DFT results

Bi₃Ag₄Mg₄Sb (I4mm)
functional: OFR2
near-Fermi-level density of states (DOS, window half-width ≈ 0.4 eV): 0.208 states/eV per atom